PBEsol on HSE06 geometries gives Mg substituting for Hf next to a vacancy on the O sublattice in HfO₂ (hafnia) [Pca2₁, no. 29] (charge +1, spin 1/2, on the O site with 3 Hf at a mean 2.10 Å, about C1 symmetry, nucleus: Hf with 7 O at 2.09 to 2.21 Å, 2.14 Å from the atom with the most spin) (remark: this charge is never the stable one; the electron may be partly the host's own; the isotropic part lacks core polarization) an isotropic hyperfine coupling constant of ¹⁷⁷Hf of -16.1 MHz and a ¹⁷⁷Hf dipolar HFC A_dip (A∥ = A_iso + 2A_dip) of -0.58 MHz.